First-principles data

Crystal, Case, Theory, Remark, Result
AlN(10-10) with every surface Al capped by one NH2 and every surface N by one H, "reaction N-AlMeCl* + NH2 → N-AlCl(CH2)* + NH3 (hydrogen abstraction by a radical; following N-H* + AlMe2Cl → N-AlMeCl* + CH4; the grafted Al is bonded to one N and one NH2 of the surface), computational cell spanning 0.93 nm^2", RPBE//r2SCAN+rVV10, not checked against measurements, "forward barrier from the adsorbed state 0.15 eV; ΔE‡ relative to separated reactants 0.14 eV; activation barrier for the reverse reaction, starting from the adsorbed products 0.66 eV; overall energy barrier including desorption (largest rise from any state to a subsequent one) 0.15 eV"
chlorine-passivated silicon (001) 2×1 surface at −3.0% strain parallel to the surface, "reaction SiCl2(g) + Cl* → SiCl3* (insertion in a surface bond) at a surface Si atom, 2.22 nm² simulation cell", HSE06-D3(BJ)//r2SCAN+rVV10, not checked against measurements, "E_a (relative to the adsorbed state) 0.43 eV; apparent activation energy (TS relative to the separated reactants) 0.05 eV; E_a,rev 1.56 eV; overall kinetic barrier (largest cumulative energy climb between any state and a later one) 0.43 eV"
hydroxylated (0001) surface of α-Al2O3 with a bridging OH density of 15.3 nm⁻², "reaction (O)2AlEt* + H2O → (O)2Al(OH)* + C2H6 (co-reactant's ligand exchange; following O-H* + AlEt3 → O-AlEt2* + C2H6 and then O-H* + O-AlEt2* → (O)2AlEt* + C2H6; the grafted Al is bonded to one Al, two O and one OH of the surface), 1.37 nm² simulation cell", r2SCAN+rVV10, this method missed its lab check on barriers; a higher saddle may lie on the way; the saddle covers only a later part of the step, "E_a (relative to the adsorbed state) 0.68 eV; apparent activation energy (TS relative to the separated reactants) -0.01 eV; E_a,rev (from adsorbed products) 1.31 eV"
(0001) surface of β-Si3N4 with 6.0 OH and 6.0 NH groups per square nanometre, "reaction N-H* + MoOF4 → N-MoOF3* + HF, 1.50 nm² periodic slab model", rev-vdW-DF2//r2SCAN+rVV10, r2SCAN+rVV10 missed its lab check on barriers; a lower path may exist; includes a surface proton's move; the slab has a lower form, activation energy E_a referenced to the adsorbed state 2.32 eV